inverse spinel Fe2NiO4 (space group Imma, orthorhombic)
functional: HSE06, on the structure from r²SCAN+U, of the electrons alone, at long wavelengths
n (HSE06): 2.311
HSE06 birefringence: 0.064
observed: Fe2NiO4 (trevorite, Fd-3m): refractive index 2.3 (at 589 nm)

BaMo3O10 (space group P21/c)
functional: HSE06, on the structure from r²SCANh, of the electrons alone, at long wavelengths
n (HSE06): 2.021
HSE06 birefringence: 0.215

α-O4SnW
functional: HSE06, on the structure from r²SCANh, of the electrons alone, at long wavelengths
n (HSE06): 2.410
HSE06 birefringence: 0.222

CuO8W2Y (space group P2/c, monoclinic)
functional: HSE06, on the structure from r²SCAN0, of the electrons alone, at long wavelengths
n (HSE06): 2.152
HSE06 birefringence: 0.215

BaO10W3 (space group P21/c, monoclinic)
functional: HSE06, on the structure from r²SCANh, of the electrons alone, at long wavelengths
n (HSE06): 1.952
HSE06 birefringence: 0.150

ZnBeSe2 (space group I-42d)
functional: HSE06, on the structure from HSEsol, of the electrons alone, at long wavelengths
n (HSE06): 2.421
HSE06 birefringence: 0.027

BaLu2Te4 (space group Pnma, orthorhombic)
functional: HSE06, on the structure from r²SCAN, of the electrons alone, at long wavelengths
n (HSE06): 2.683
HSE06 birefringence: 0.074

BaCdSe2 (space group Pnma, orthorhombic)
functional: HSE06, on the structure from r²SCAN+rVV10, of the electrons alone, at long wavelengths
n (HSE06): 2.452
HSE06 birefringence: 0.019

cubic NiO
functional: HSE06, on the structure from r²SCAN+U, of the electrons alone, at long wavelengths
n (HSE06): 2.260
HSE06 birefringence: 0.000
observed: refractive index 2.37 (293 K), size of the birefringence 0.003 (at 590 nm, thin layer, single antiferromagnetic domain below Néel temperature, optic axis [111], approximate)

Na2O7Ti3 (space group P21/m, monoclinic)
functional: HSE06, on the structure from r²SCANh, of the electrons alone, at long wavelengths
n (HSE06): 1.956
HSE06 birefringence: 0.223

monoclinic HfMo2O8 (space group C2/c, monoclinic)
functional: HSE06, on the structure from r²SCANh, of the electrons alone, at long wavelengths
n (HSE06): 2.039
HSE06 birefringence: 0.053

SeZn
functional: HSE06, on the structure from r²SCAN+rVV10, of the electrons alone, at long wavelengths
n (HSE06): 2.454
HSE06 birefringence: 0.000
observed: refractive index 2.4 (mean value)